Computed values

ωB97M-V//ωB97X-D3(BJ) gives gaseous InI2 (name: indium diiodide) (remark: not checked against measurements; probably a little low, as the bonds to iodine come out too short) an electron affinity (vertical) of 2.60 eV and a vertical detachment energy (VDE) of the anion of 3.48 eV.